Computed values

According to DFT-PBEsol, PdNiSi (P-62m) (+4.5% uniaxial strain along [0001]) has a DOS near E_F (about ±0.2 eV) of 0.271 states/eV per atom and a uniaxial stress (tension positive) of 3.724 GPa.
At the DFT-PBEsol level, WAl3N2 (Imm2) shows a DOS near E_F (about ±0.2 eV) of 0.443 states/eV per atom.
According to DFT-PBE, Sn7Ge (Cm) has a DOS near E_F (about ±0.2 eV) of 0.080 states/eV per atom.
At the DFT-PBE level, tetratantalum hafnium pentacarbide (R-3m) shows a DOS near E_F (about ±0.2 eV) of 0.273 states/eV per atom.
At the DFT (LDA) level, CuCdS2 (P-4m2) (at 4 GPa) shows a DOS near E_F (about ±0.2 eV) of 0.717 states/eV per atom and an average v_F of 3.236 10⁵ m/s.
According to vdW-DF, Ti3Se2Te4 (P3m1) (+1.5% uniaxial strain along [11-20]) has a DOS near E_F (about ±0.2 eV) of 0.400 states/eV per atom.
At the DFT (r2SCAN) level, GeSi3C (Cm) (+3% biaxial strain in the (001) plane) shows a DOS near E_F (about ±0.2 eV) of 0.032 states/eV per atom.
At the DFT-PBE level, Hf2TiC2N (P3m1) shows a DOS near E_F (about ±0.2 eV) of 0.216 states/eV per atom, an intraband plasma frequency ω_p (isotropic average) of 4.853 eV, an in-plane Drude plasma frequency of 5.215 eV, an intraband plasma frequency ω_p (E ∥ c) of 4.032 eV, a product of resistivity and electron mean free path, averaged over directions of 14.68 10⁻¹⁶ Ω m² and a basal-plane ρλ of 12.70 10⁻¹⁶ Ω m².
According to TPSS, ZrSeTe (P-6m2) (on the lattice of MoSeTe) has a DOS near E_F (about ±0.2 eV) of 0.790 states/eV per atom.
At the DFT (LDA) level, CoNiCuSn (P21/m) (+1.5% uniaxial strain along [001]) shows a DOS near E_F (about ±0.2 eV) of 1.029 states/eV per atom, a spin polarisation near the Fermi level of -44.95 % and a largest local spin magnetic moment μ_spin of 1.013 Bohr magnetons.
At the DFT-PBEsol level, W5Mo (Cmmm) (-3% uniaxial strain along [100]) (remark: doubtful: the k-mesh, or the interpolation on it, may be too coarse) shows a DOS near E_F (about ±0.2 eV) of 0.520 states/eV per atom.
According to DFT-PBEsol, TiVGe2Si2 (C2) (+2.4% shear strain between [010] and [100]) has a DOS near E_F (about ±0.2 eV) of 0.356 states/eV per atom, an E_strained − E_unstrained of 2.845 meV/atom and a σ_shear of 2.726 GPa.